Computed values

complex of C_Se and an adjacent in-plane V_Se in a free-standing 2H-phase MoSe₂ monolayer | rev-vdW-DF2 (remark: not checked against measurements) | binding energy of the complex (neutral defects, positive if bound): -0.02 eV